Computed values

## α-alumina, yttrium–chlorine defect pair (Y_Al–Cl_O), charge +2, spin 1/2, about C1 symmetry, nucleus: Al with 6 O at 1.84 to 1.96 Å, 1.93 Å from the atom with the most spin
PBEsol on HSE06 geometries results
remark: the isotropic part lacks core polarization
isotropic component of the aluminum-27 hyperfine interaction: -11.4 MHz
axial part b of the aluminum-27 hyperfine interaction (A∥ = A_iso + 2b): 1.18 MHz